Computed values

We ran B1WC on Sn substituting for Sb (site 2 of 2) in B5P2AsSb2 (R3m) (1 in 6) (remark: doubtful) and found that its calculated maximum gap around the Fermi energy is 0.397 eV, its total magnetic moment per cell is 0.000 Bohr magnetons and its maximum local spin moment is 0.000 Bohr magnetons.
When CaZnSiGeN4 (I-4) is calculated with HSE, the harmonic average of the effective mass of holes over crystal directions is 1.537 m_e and the mixing energy relative to CaZnSi2N4 and CaZnGe2N4 in the I-4 structure is 14.60 meV/atom.
When Mg2HfGa5(100) (I4/mmm) (4.0 Å film) is calculated with PET-OMAD-S (machine-learned potential), the surface energy γ is 0.99 J/m^2.
We ran HSEsol on β-UCdO4(010) (7.1 Å film) and found that its EA is 4.11 eV.
When ordered Ga2.5Al0.5NAs2 (Cm) is calculated with r²SCAN, the lattice parameter a is 15.97 angstrom, the b-axis lattice constant is 3.743 angstrom and the cell length c is 7.573 angstrom.
We ran r²SCAN on vacancy-ordered double perovskite Cs2ZrCl6(111) (12.0 Å film) and found that its surface energy γ is 0.08 J/m^2.
We ran DFT-LDA on BaS3 (Aea2) (remark: doubtful: it includes the strain energy of another functional's geometry) and found that its formation energy per atom is -1.18 eV/atom.
We ran r²SCAN on Cu2HfSe2S (P2_1/m) and found that its strong-absorption onset (α = 10 μm⁻¹) is 1.907 eV, its optical reflectivity at a wavelength of 589 nm is 37.84 %, its index of refraction n for 589 nm light is 4.007, its Im(ñ) at 589 nm is 0.845, its index of refraction n for 193 nm light is 2.180 and its Im(ñ) at 193 nm is 1.569.